Calculations on TiCo6Ge6 [P6/mmm] with r²SCAN yield a formation energy per atom of -0.14 eV per atom.
With r²SCAN, we obtain for Mn1 Ni8 Sc3 [R3m, rhombohedral] a formation energy per atom of -0.43 eV per atom.
Calculations on omeiite (OsAs2) [Pnnm] with HSE06 yield a formation energy per atom of -0.37 eV per atom.
With r2SCAN+U, we obtain for Ca1 Fe4 O7 Sr1 [Cc, monoclinic] a formation energy per atom of -2.10 eV per atom.
With r²SCAN, we obtain for Al1 Ge1 Te1 [R-3m, rhombohedral] a formation energy per atom of -0.35 eV per atom.
With r²SCAN, we obtain for O6 Si2 Zr1 [C2/c, monoclinic] a formation energy per atom of -3.23 eV per atom.
Calculations on C6 F1 N2 O1 S4 [Cmc2_1, orthorhombic] with r2SCAN+rVV10 yield a formation energy per atom of 0.00 eV per atom.
Experimentally, Sr3Al2O6 (Pa-3) has a formation enthalpy of -844.79 kcal/mol (298 K). Calculations on Sr3Al2O6 [C2/c] with r²SCAN yield a formation energy per atom of -3.14 eV per atom.
Calculations on O7 P4 Se1 [P-1, triclinic] with r2SCAN+D4 yield a formation energy per atom of -1.67 eV per atom.
Calculations on O9 Sc4 V2 [P-3c1, trigonal] with r2SCANh yield a formation energy per atom of -3.50 eV per atom.
With r²SCAN, we obtain for Co5 Mn1 Zn4 [P4/mmm, tetragonal] a formation energy per atom of 0.03 eV per atom.
With r2SCAN+rVV10, we obtain for davidlloydite (Zn3(AsO4)2·4H2O) a formation energy per atom of -1.34 eV per atom.
Calculations on Fe3 Hf2 Si1 [P6_3/mmc, hexagonal] with r²SCAN yield a formation energy per atom of -0.48 eV per atom.
Calculations on Cd1 S2 Zn1 [P-4m2, tetragonal] with HSE06 yield a formation energy per atom of -0.86 eV per atom.
With r²SCAN, we obtain for Ho1 Mn1 Sn2 [Pbam, orthorhombic] a formation energy per atom of -0.48 eV per atom.
With HSE06, we obtain for CePa2O7 [R-3m] a formation energy per atom of -3.67 eV per atom.